First-principles data

SiF₃Cl⁺ → Cl⁺ + SiF₃ in the gas phase; ωB97M-V//ωB97X-D3(BJ) (remark: not checked against measurements); E_diss at 0 K: 5.52 eV